Calculated properties

[transition-state theory on ωB97M-V//r²SCAN+rVV10 with a CCSD(T) cluster correction] Si(111) with one H bonded to every outermost Si atom, etch step (*Si)SiF3 + H2O(g) → *SiH + SiF3(OH)(g) (H2O breaking the last Si-Si back bond; once the site has reacted with 2 HF), 1.15 nm² surface cell (remark: r2SCAN+rVV10 missed its lab check on barriers; a lower path may exist): log10 of the reaction rate per free site (s⁻¹) from the gas at 1 Torr and 25 °C = -24.3, log10 of the reaction rate per free site (s⁻¹) from the gas at 1 Torr and 250 °C = -12.8, log10 of the reaction rate per free site (s⁻¹) from the gas at 1 Torr and 600 °C = -6.7, log10 of the surface reaction rate constant in s⁻¹ at 25 °C, from the adsorbed state = -18.1, log10 of the surface reaction rate constant in s⁻¹ at 250 °C, from the adsorbed state = -5.7
[rev-vdW-DF2//r²SCAN+rVV10] amorphous SiO2 with 1.4 × 10¹⁴ free OH groups/cm², etch step (*O)3Si(OH) + HCl(g) → (*O)3SiCl + H2O(g) (HCl replacing OH), Si center with Si-O distances of 1.62, 1.64, 1.64 and 1.66 Å before reaction, 1.62 Å bond cleaved, 1.45 nm² simulation cell (remark: not checked against measurements; one patch of a glass that a learned potential made; one site of one small amorphous model; other bonds change too; the surface is metastable, as it has a lower form): ΔE_rxn with reactants and products at infinite separation = 0.11 eV, energy change on forming the adsorbed products from the separated reactants = -0.22 eV, desorption energy E_des of the volatile product = 0.32 eV
[ωB97M-V//ωB97X-D3(BJ)] gaseous SrBr, name: strontium monobromide: cation energy change on optimisation from the neutral molecule's geometry = -0.02 eV, anion relaxation energy (E_relaxed − E_neutral geometry) = -0.08 eV
[RPBE//r²SCAN+rVV10] bare MgO(100), etch step Br2(g) → Br (on 1 Mg) + Br (on 1 O) (Br2 breaking its Br-Br bond), 1.41 nm² cell (remark: not checked against measurements): E_ads = E(surface + reactant) − E(surface) − E(reactant) = -0.40 eV
[ωB97M-V/SMD//B3LYP-D4] aqueous cleavage of the Si-O bond of Si(OH)2-O in the ring Si(OH)2O(SiH2O)2 (a cluster model of strained SiO2) by water (helped by H3PO4), 3 additional explicit H₂O, etchant at 1 mol L⁻¹, associative reaction path (remark: this method missed its lab check): electronic energy of the post-reaction complex with respect to the separated reactants = -52.1 kJ mol⁻¹
[LAK] InCa in No. 221, relaxed using the r2SCAN functional (remark: the lattice has imaginary phonons at 295 K in one or more functionals): ρ₀λ figure of merit in the constant-mean-free-path approximation = 12.7 ×10⁻¹⁶ Ω m²
[rev-vdW-DF2] cyclic adsorbate cyclo[CH2CHCHCHCHCH] on a Mo(110) slab: shortest interfacial C–Mo bond, adsorbate C to surface Mo = 2.18 Å, shortest interfacial H–Mo bond, adsorbate H to surface Mo = 2.01 Å, longest C-C bond length in the adsorbate = 1.52 Å, length of the C–H bond in the adsorbed state = 1.17 Å
[HSE06-D3//r²SCAN+rVV10] SiH2(NEt2)2 adsorbed on β-Si3N4(0001) with 6.0 OH and 6.0 NH per nm², non-dissociative adsorption, θ = 0.67 nm⁻² (remark: not checked against measurements; the surface is metastable, as it has a lower form): adsorption energy E_ads (negative = exothermic) = -0.92 eV
[a collision-limit estimate on PBE0-D3(BJ)] gas-phase reaction Mo(C4H6)(CO)4 → Mo(CO)4 + butadiene, C4H6: butadiene (remark: not checked against measurements): common logarithm of an upper bound on the high-pressure-limit rate constant in s⁻¹ at 200 °C = -2.9, common logarithm of an upper bound on the high-pressure-limit rate constant in s⁻¹ at 300 °C = 1.0, common logarithm of an upper bound on the high-pressure-limit rate constant in s⁻¹ at 400 °C = 3.8
[transition-state theory on HSE06-D3(BJ)//r²SCAN+rVV10] amorphous WO3 with 4.1 OH per nm² (a model of tungsten's native oxide), reaction O-[C4H13NSi]* + HfCl4 → O-HfCl3* + [C4H13NSi]Cl at a full inhibitor layer of bis(dimethylamino)dimethylsilane (bound by SiMe2(NMe2)2 + 2 H* → SiC4H13N* + C2H7N; 2.0 per nm²), less one molecule per cell,, 1.46 nm² cell, gas at 10 Pa (remark: not checked against measurements; an upper limit; one patch of a glass that a learned potential made; the product isn't quite the equation's; with estimated vibrations): log k (base 10, k in s⁻¹) for the surface reaction from the adsorbed state at 250 °C = -17.9
[r²SCAN+rVV10] one H atom on free-standing monolayer h-BN with a four-atom hole (one N and its three neighbours) whose 6 rim atoms are replaced by O (remark: barely checked against measurements): Eb (most stable site, vs. free atom, positive when bound) = 0.08 eV, energy relative to ½ H2 (at its deepest site) = 2.25 eV, energy relative to an adatom on the pristine sheet (at its deepest site) = -0.01 eV
[scalar-relativistic MP2] isolated neutral Li–Tl diatomic system, lowest-energy state found, with respect to the isolated atoms (remark: not checked against measurements; lacks spin-orbit coupling, which matters here): V(r = 1.3 Å) = 12.91 eV, V(r = 1.4 Å) = 8.922 eV, V(r = 1.5 Å) = 6.167 eV, V(r = 1.6 Å) = 4.242 eV, V(r = 1.8 Å) = 1.955 eV, V(r = 2 Å) = 0.759 eV